DFT results

zinc-blende GaAs, complex of an arsenic vacancy defect and interstitial hydrogen, charge +1, spin 1/2, about Cs symmetry, nucleus: As with 4 Ga at 2.44 to 2.48 Å, 2.48 Å from the atom with the most spin, mean of 2 alike
functional: DD-PBE0 on HSE06 geometries
remark: this charge is never the stable one; the isotropic part lacks core polarization
isotropic ⁷⁵As hyperfine coupling a: 57.4 MHz
axial ⁷⁵As hyperfine coupling b (A∥ = a + 2b): 10.8 MHz